| crystal | symmetry | case | functional | density of states N(E) averaged over approximately EF ± 0.2 eV [states/eV per atom] | avg. Fermi velocity vF [10⁵ m/s] |
|---|---|---|---|---|---|
| Al3Zr | Pm-3m, No. 221 | external pressure of 12 GPa | GW (G₀W₀@PBEsol) | 0.435 | 7.303 |